{"compound": "(101) surface of α-cristobalite SiO2 with a single-silanol density of 4.9 nm⁻²", "system": "etch step (*O)3ZrF + HF(g) → (*O)2ZrF2···*OH (HF adding across the Zr-O back bond; Zr in place of the reacting Si atom), lateral cell size: 1.63 nm²", "method": "r2SCAN+rVV10", "position of the slab's highest filled level prior to reaction, with the vacuum level set to zero [eV]": -8.23, "position of the slab's lowest empty level prior to reaction, with the vacuum level set to zero [eV]": -1.77, "out-of-plane dipole change per cell at the transition state (relative to the surface before reaction, positive outwards) [e Å]": -0.13}